- C7H7IO4 (space group P-1): rVV10 (remark: doubtful) electron effective mass 6.63 m_0
- CsTlLi2Br4 (space group I-42m): LDA (remark: doubtful) electron effective mass 0.54 m_0